{"formula": "NH2 adsorbed on Ir(111) already carrying 9.7 F adatoms per square nanometre", "case": "1.03 nm² cell", "xc": "rev-vdW-DF2", "closest N(ads)–Ir(surf) contact [angstrom]": 2.08, "length of the longest N-H bond within the adsorbed species [angstrom]": 1.04}